formula & symmetry & case & theory & remark & result & experimental value \\
\hline
Ta35WN18 & P1 & (1-10) surface & r²SCAN & - & surface energy 2.97 J/m² & - \\
Fe2 Mn1 S4 & #82 & - & r²SCAN & - & volume 21.3 Å³ per atom & - \\
(001)-oriented In2 Lu1 Se6 Tl3 surface & #12 & - & r²SCAN+rVV10 & - & ionization potential 4.26 eV & - \\
(101)-oriented Ba1 Ce1 Cu3 Gd11 O24 surface & #1 & - & r²SCAN & may be polar & surface energy 0.95 J/m² & - \\
(100)-oriented Ca3 Ga1 O1 surface & #221 & - & RPBE & - & adsorption energy of N by RPBE -1.12 eV & - \\
LuTiO$_3$ perovskite & - & - & r²SCAN+U & - & density 7.97 g/cm³; energy above competing phases -10 meV/atom & - \\
(01$\bar{1}$1)-oriented As1 Ga1 Se3 surface & #156 & - & r²SCAN+rVV10 & perhaps lowered by a distortion & surface energy 0.44 J/m² & - \\
NbMoN3 & Cmcm & - & r²SCAN & - & energy of formation -0.68 eV per atom & - \\
Be3 Cd1 Te4 & #215 & - & DD-r²SCANH with spin-orbit coupling & - & calculated band gap 2.68 eV & - \\
Rb13K4CuC18O18N18 & C2 & (100) surface & r²SCAN & - & surface energy 0.51 J/m² & - \\
Ga1 O8 Ti2 V1 & #13 & - & HSE06 & - & calculated band gap 3.24 eV & - \\
Ba4MnRh4Cu & P2/m & - & r²SCAN & the magnetic order is undecided & largest atomic moment 3.85 μB; magnetisation 0.02 T; size of the spin polarisation at Fermi level 8 %; lead of parallel spins over the best other order -75 meV per magnetic atom & - \\
Ba3Co(CN)3 & P63/m & - & r²SCAN & - & bulk modulus 56 GPa & - \\
Co2 Hf2 Na5 O24 Tl1 V6 & #5 & - & HSE06 & - & calculated band gap 3.62 eV & - \\
Hf4 N4 Tl3 Zr2 & #187 & - & r²SCAN & - & density 12.30 g/cm³; energy above competing phases 99 meV/atom; cohesive energy 5.95 eV/atom; states at Fermi level 0.60 per eV per atom & - \\
Al1 Li1 Nb2 O12 Ta2 & #35 & - & r²SCAN & - & net moment 0.00 μB per atom & - \\
Al5 Co3 Ni2 & #166 & - & r²SCAN & - & density 6.13 g/cm³; energy above competing phases 2 meV/atom; cohesive energy 4.74 eV/atom; states at Fermi level 0.25 per eV per atom & - \\
Co1 Sb1 Se1 & #31 & - & r²SCAN+D3 & - & density 7.88 g/cm³; energy above competing phases -62 meV/atom; states at Fermi level 0.10 per eV per atom & Co1 Sb1 Se1 (marcasite type, Pnnm): density 7.68 g/cm³ (298 K, X-ray density) \\
Cu$_2$O (cuprous oxide) & #12 & - & r²SCAN+U+rVV10 & - & shear modulus 11 GPa; Young's modulus 31 GPa & Cu2O (Cu2O type, Pn-3m): shear modulus 10.35 GPa (Hill average from single-crystal elastic constants, ultrasonic pulse); Cu2O (cuprite, Pn-3m): Young's modulus 30.12 GPa (293 K) \\
Li1 Se2 Tb1 & #166 & - & r²SCAN & - & bulk modulus 44 GPa & - \\
W10Sb3Se17 & Pm & - & r²SCAN+rVV10 & - & shear modulus 31 GPa; Young's modulus 77 GPa & - \\
Ag2BiBrF4 & C2/m & - & HSE06 & - & calculated least direct gap 2.62 eV; calculated band gap with spin-orbit coupling 2.12 eV; density 7.01 g/cm³; energy above competing phases 10 meV/atom & - \\
NaTi6O12 & C2/m & - & r²SCAN & the magnetic order is undecided & largest atomic moment 0.15 μB; magnetisation 0.05 T; size of the spin polarisation at Fermi level 94 %; lead of parallel spins over the best other order 3 meV per magnetic atom & - \\
CaCu5V2O12 & P2 & (010) surface & r²SCAN & - & surface energy 0.62 J/m² & - \\
Er1 O19 Ta7 & #188 & - & r²SCAN & - & shear modulus 60 GPa; Young's modulus 163 GPa & - \\
CuNbF8 & P21/c & - & HSE06 & - & calculated least direct gap 3.85 eV; calculated band gap with spin-orbit coupling 3.83 eV & - \\
Al1 Au2 Hf1 & #225 & - & PBEsol & - & energy of formation -0.54 eV per atom & - \\
C6 Mo1 Sb2 Ti8 & #8 & - & r²SCAN & - & bulk modulus 162 GPa & - \\
Cu1 K1 O12 U2 V2 & #7 & - & r²SCAN & - & energy of formation -2.70 eV per atom & - \\
CsNi32Al22Te2 & P4/mmm & - & r²SCAN & - & net moment 0.00 μB per atom & - \\
ordered Ta$_{0.5}$Nb$_{0.5}$C & #194 & H$_{\mathrm{i}}$ & r²SCAN & - & binding energy of one added H atom -0.97 eV; volume that one added H atom takes up 2.2 Å³; change of the cell's net moment with one H atom added 0.00 μB & - \\
(101)-oriented Si1 W1 surface & #129 & - & r²SCAN & - & work function 4.83 eV & - \\